DFT results

At the PBEsol level, TlCdAs₃O₆ (R3) shows a lowest zone-center optical phonon frequency (negative if imaginary) of 41.24 cm⁻¹. At the MACE-MPA-0 (machine-learned potential) level, GeSn₈C (R3m) shows a lowest zone-center optical phonon frequency (negative if imaginary) of 18.73 cm⁻¹. At the PET-MAD-S 1.6 (machine-learned potential) level, Zn₃CdSe₂Te₂ (Pm) (-2.4% biaxial strain in the (010) plane) shows a lowest zone-center optical phonon frequency (negative if imaginary) of 39.93 cm⁻¹. At the PET-OMAD-S (machine-learned potential) level, Cu₂LaBaGe₂ (P4mm) shows a lowest zone-center optical phonon frequency (negative if imaginary) of 60.52 cm⁻¹.